Formula & Space group & Theory & Remark & Result \\
\hline
W5Ti3 & #115 & HISS & doubtful & density of states within about 0.2 eV of the Fermi level 0.600 states/eV per atom \\
ZrIr7 & #225 & rev-vdW-DF2 & doubtful: it includes the strain energy of another functional's geometry & energy of formation -0.34 eV per atom \\
barium hexafluoridoplatinate(IV) & #166 & optPBE-vdW & - & shear modulus (Hill average) 23.39 GPa; Young's modulus (Hill average) 61.40 GPa; elastic constant C11 84.47 GPa; elastic constant C12 39.57 GPa; elastic constant C13 32.54 GPa \\
BeZnS2 & P-4m2 & DFT-r2SCAN & - & mean electron mass 0.41 electron masses \\